* α-arsenic tritelluride, Ti-for-As substitution, on the 4i site with 6 Te neighbours at a mean 2.87 Å: r2SCAN+rVV10 nearest-neighbor Ti-Te distance (charge state +1) 2.64 Å, off-center displacement of Ti (charge state +1) 0.11 Å, nearest-neighbor Ti-Te distance (charge state 0) 2.75 Å, off-center displacement of Ti (charge state 0) 0.12 Å